Simulation summary

Sc₇NiCl₁₂ in R-3, no. 148 by r2SCAN+U → heat of formation -2.03 eV per atom
TlLiO₂ in I4₁/amd, no. 141 by r²SCAN → heat of formation -1.24 eV per atom
SiAsH₆I in Cm, no. 8 by r2SCAN+D4 → heat of formation -0.03 eV per atom
NiKF₆ in R-3m, no. 166 by r2SCAN+U → heat of formation -1.76 eV per atom
Ga₂Fe₂GeN₅ in P1, no. 1 by r²SCAN → heat of formation -0.29 eV per atom
PH₃ in Pnma, no. 62 by r2SCAN+D4 → heat of formation -0.02 eV per atom
EuH2B2O3 in P21 by r²SCAN → heat of formation -1.94 eV per atom
ZnKAs in P6₃/mmc, no. 194 by r2SCANh → heat of formation -0.62 eV per atom